Calculated properties

formula  case  method  C-H distance in the transition state (breaking bond) [Å]  magnitude of the transition state's imaginary frequency (rigid slab) [cm-1]  net Bader charge on the adsorbate in the transition state [e]  zero-point correction to the forward barrier [eV]
reaction Rh(acac)(cod)* → Rh(CH3C(O)CHC(CH2)O)(cod)* + H* on Rh(111) precovered with 15.9 Zn per nm²  1.57 nm² cell, acac: acetylacetonate, cod: 1,5-cyclooctadiene  rev-vdW-DF2  2.01  158  -0.80  -0.21
the reaction CH3OH* → CH2OH* + H* on Ru(0001) precovered with 3.1 Me-amd per nm²  1.59 nm² cell, Me-amd: N,N'-dimethylacetamidinate  rev-vdW-DF2  1.44  803  -0.14  -0.12
splitting of chemisorbed Ni(CH2CHCH2) into adsorbed Ni(CH2CHCH) and a hydrogen adatom on Al-terminated Ni2Al3(10-11)  -  rev-vdW-DF2  1.66  1075  -2.87  -0.20